DFT results

formula, space group, case, experiment, functional, electron affinity χ [eV]
m-zirconia, -, "(001)-oriented surface, 5.2 Å slab", ZrO2 (phase not stated): electron affinity 2.4 eV, PBEsol, 3.19
MgPbSSe, #160, "(11-20)-oriented surface, 6.0 Å slab", -, PBEsol, 3.66
HgTe, F-43m, "(110) surface, 7.0 Å film", HgTe (F-43m): electron affinity 5.5 eV, PBEsol, 4.13
Sr3P4, #43, "(010)-oriented surface, 12.9 Å slab", -, HSE06@PBE, 2.02
silicon, #12, "(001)-oriented surface, H-terminated 17.4 Å slab", -, PBEsol, 3.95
ordered MoS1.5Te0.5, #8, "two-dimensional (2D) nanosheet, 2 monolayers", -, PBE+D3(BJ), 4.03
MgHg4S5, I-4m2, "(100) surface, 4.1 Å film", -, PBEsol, 4.28
thorite (thorium silicate), -, "(110)-oriented surface, 7.6 Å slab", -, r2SCAN, 2.62